rev-vdW-DF2 gives the band of the O-H stretch of weakly hydrogen-bonded OH bonded to Si (the higher in wavenumber of 2 such; 2 modes per cell) at the reacting site before the step O-SiMe3* + AlCl3 → O-AlCl2* + SiMe3Cl (earlier: SiMe3(NMe2) binds at O-H and loses NMe2 as HNMe2) on alpha-cristobalite SiO2 (101) surface carrying 4.9 × 10¹⁴ single silanols/cm² (1.6 nm² surface cell) (remark: not checked against measurements) an absolute IR intensity A per cell (E-field perpendicular to the surface) of 1.1 km/mol.